zinc blende Zn0.67Mg0.33O with Sr on 16.7% of the cation sites, stress-free, one quasi-random Zn24Mg16Sr8O48 cell by GGA-PBEsol (remark: not checked against measurements) → energy difference from the wurtzite phase, E − E_wurtzite 32.3 meV per formula unit
amorphous mixed oxide of indium, gallium and zinc in the atomic proportions 1:2:1, O atom (bonded to 1 In, 1 Ga and 1 Zn; 3.16 Å from the defect) at interstitial H (charge -1; as H on metal; nearest metals Zn at 1.6 Å, Zn at 1.8 Å, Zn at 2.9 Å, In at 3.3 Å and Ga at 3.5 Å) by r²SCAN (remark: not checked against measurements; a learned potential made the glass; usually not the lowest form at this charge; includes a lasting rearrangement of the glass; without the cell's charged background, about 0.2 eV higher per unit of positive charge; with the core hole its sign may differ) → O 1s BE shift (initial state only) vs. mean O BE of the defect-free film -0.57 eV, initial-state O 1s core-level binding energy shift relative to the same atom in the defect-free structure 0.05 eV
amorphous In-Zn mixed oxide with a molar In-to-Zn ratio of 1:5, O atom (of a hydroxyl; neighbours Zn at 1.94 Å (which has 4 O), Zn at 2.03 Å (4 O), Zn at 2.26 Å (4 O); H at 0.983 Å; 0.98 Å from the defect) at interstitial H (charge +1; as a hydroxyl; nearest metals Zn at 2.2 Å, Zn at 2.4 Å, Zn at 2.4 Å, Zn at 2.7 Å and In at 2.7 Å), 1 eV broadening, energies calibrated against the measured ZnO peak by LAK with a full core hole on r2SCAN geometries (remark: such values missed their lab check; a learned potential made the glass; includes a lasting rearrangement of the glass) → O K-edge absorption onset at a cross section of 0.25 Mb 533.30 eV, centre of gravity of the oxygen K-edge X-ray absorption spectrum over 528–548 eV 539.47 eV, position of the 1st of 3 absorption peaks at the O K edge 537.3 eV, hν at the 2nd of 3 O K-edge absorption maxima 538.7 eV, energy of the 3rd of 3 peaks in the O K-edge XAS spectrum 542.2 eV
Si2Cl6* dissociation to SiCl2SiCl3* + Cl* over Si-precovered, Si-terminated NiSi2(111) (15.6 adatoms/nm²), slab cell with a surface area of 1.15 nm² by r2SCAN+rVV10//rev-vdW-DF2 (remark: the same calculation in rev-vdW-DF2 missed its lab check on clean surfaces' barriers; it binds differently on the clean surface) → change in transition-state energy from the clean surface, with both energies relative to the gas -0.11 eV
gas-phase dissociative ionization e⁻ + S(NEt2)2 → S(NEt2) + NEt2⁺ (rearranged) + 2 e⁻ by PBE0-D3(BJ)//ωB97X-D3(BJ) (remark: not checked against measurements) → thermochemical onset at 0 K 7.03 eV
amorphous InGaZnO4 bearing 6.9 OH groups per square nanometer, Ga atom (bonded to 3 N, and to O of the surface) of intact adsorbed Ga(NMe2)3, surface coverage 0.86 nm⁻² by HSE06 ΔSCF on r2SCAN+rVV10 geometries (remark: not checked against measurements; one small patch, and a learned potential made the glass; the surface is metastable, as it has a lower form; a bond of the surface opens) → core-level Ga 2p3/2 binding-energy shift (relative to Ga bonded to 3 N in gaseous Ga(NMe2)3) -0.64 eV
clean Pd(111), O atom (in C5MoO5; bonded to C and Mo) of reacted Mo(CO)6 (split into C5MoO5 (on Pd) and CO (on Pd)), surface coverage 0.95 nm⁻² by r2SCAN ΔSCF on r2SCAN+rVV10 geometries (remark: not checked against measurements; other products may be lower) → O 1s XPS chemical shift (work function of the adsorbate-free surface added) from O bound to C in gas-phase molybdenum hexacarbonyl -3.40 eV, initial-state part of the O 1s shift (relative to O bonded to C in gaseous hexacarbonylmolybdenum, after adding the adsorbate-free surface's work function) -0.61 eV, final-state (screening) part of the O 1s shift (relative to O bonded to C in gaseous hexacarbonylmolybdenum, after adding the adsorbate-free surface's work function) -2.79 eV
α-alumina [R-3c], rhodium at an interstitial site (Rh_i), charge +2, spin 1/2, about Ci symmetry, nucleus: O with 4 Al at 1.88 to 2.08 Å and 1 Rh at 2.16 Å, 2.16 Å from the atom with the most spin, mean of 2 alike by r2SCAN on HSE06 geometries → nuclear quadrupole coupling constant of ¹⁷O 1.84 MHz, N↑ − N↓ in the atom's Voronoi cell 0.125 electrons
wet-etch step in which H3PO4 and H3O⁺ in water jointly break the Si-O bond of the SiO2 cluster model SiF3-OSi(OH)3, associative reaction path, 1 M etchant as a preformed complex, 3 added explicit waters by ωB97M-V/SMD//B3LYP-D4 (remark: this method missed its lab check; in ωB97M-V/SMD it lies below a neighboring minimum, so is no barrier from that side; a structure keeps a stray imaginary mode; the vibrations don't confirm a saddle) → Gibbs free energy change at 25 °C from the isolated reactants to the third transition state (transfer of hydrogen) 41.6 kJ mol⁻¹
amorphous Ga-Zn oxide (Ga:Zn = 1:2), Zn atom (neighbours O at 1.89, 1.89, 2.13 and 2.14 Å; nearest metal Zn at 2.73 Å; 3.43 Å from the defect) at an O vacancy (charge +2; the missing O was bonded to 3 Zn; nearest metals Zn at 1.8 Å, Zn at 1.9 Å, Ga at 3.0 Å, Ga at 3.1 Å and Ga at 3.2 Å) by r2SCAN ΔSCF (remark: not checked against measurements; a learned potential made the glass; includes a lasting rearrangement of the glass; without the cell's charged background, about 0.2 eV higher per unit of positive charge) → XPS chemical shift ΔEb of the Zn 2p level relative to its mean in the defect-free film 0.30 eV
bond cleavage in HCHO* to yield CH2* and O* on Ru(0001) with an acetylacetonate adlayer of 2.5 ligands nm⁻², 1.59 nm² cell, acac: acetylacetonate by harmonic transition-state theory on RPBE//rev-vdW-DF2 (remark: the barrier may be too high, as the path starts above the reactants' lowest state) → log₁₀ of the forward rate constant kf (s⁻¹) at 200 °C 4.0, log₁₀ of the forward rate constant kf (s⁻¹) at 300 °C 5.6, log₁₀ of the forward rate constant kf (s⁻¹) at 400 °C 6.8, common logarithm of the rate constant of the back reaction in s⁻¹ per site, at 300 °C and unit coverages -4.1
bare (10-10)-oriented GaN surface, ordered monolayer of the sulfonic acid C4H10O3S (R-SO3H → RSO3* + H*, R = butyl, H* on a surface anion), molecular coverage 2.43 nm⁻², 2 per periodic cell by BEEF-vdW on rev-vdW-DF2 geometries (remark: this kind of calculation missed its lab check; such changes were mostly too negative) → change in work function after coating, taken as the vacuum-level step with band bending neglected -0.17 eV
amorphous In-Zn mixed oxide with a molar In-to-Zn ratio of 5:1, In atom (bonded to 6 O; 3.92 Å from the defect) at an O vacancy (charge 0; the missing O was bonded to 2 In and 2 Zn; nearest metals In at 1.6 Å, Zn at 1.9 Å, In at 2.2 Å, Zn at 2.7 Å and In at 3.8 Å) by LAK on r2SCAN geometries (remark: such values missed their lab check, which had only other elements; a learned potential made the glass; it may ionize in a larger cell; the sign means little, as η is near 1) → ¹¹⁵In C_Q 110 MHz
unpassivated (110) face of rutile-structured TiO2, ordered monolayer of the carboxylic acid C11H5F17O2 (R-COOH → RCOO* + H*, R = 1H,1H,2H,2H-perfluorodecyl, H* on a surface anion), molecular coverage 3.49 nm⁻², 2 per periodic cell by BEEF-vdW on rev-vdW-DF2 geometries (remark: not checked against measurements; sensitive to the slab's thickness; protons moved, so the layer isn't quite the equation's product) → energy change per molecule on reaction of the gas with the uncoated surface (negative if energy is released) -2.00 eV
β-gallium oxide [C2/m], beryllium-magnesium pair (Be_Ga–Mg_Ga), lowest-energy configuration for each charge state by HSE06 (remark: the supercell may bias an open shell's anisotropy; not checked against measurements) → rate of change of the formation energy with equibiaxial tensile strain in (001), charge -1, Fermi level at the top of the valence band -3 meV/%, first derivative of the defect formation energy with respect to tensile strain, [100] uniaxial stress, q = -1, Fermi level pinned at the top of the valence band -28 meV/%
TiO2:B,Ta (rutile, 1 B_Ti + 1 Ta_Ti in 16 f.u.), lowest-energy configuration found, zero stress, space group P1 by r2SCAN+rVV10 (remark: not checked against measurements; the rutile cell can't hold a distortion that may lower it) → ECN of Ta 5.7, maximum Ta displacement from the ideal position 0.14 Å, average B–ligand bond length 1.387 Å, shortest B bond length 1.377 Å, ECN of B 3, maximum B displacement from the ideal position 1.15 Å